Simulation summary

DD-RSH-CAM predicts that an interstitial O atom in hawleyite (cadmium monosulfide) has a distance from the O atom to its nearest neighbour, S (charge +1) of 1.52 Å, a distance from the O atom to its nearest neighbour, S (charge 0) of 1.59 Å and a distance from the O atom to its nearest neighbour, Cd (charge -2) of 2.18 Å.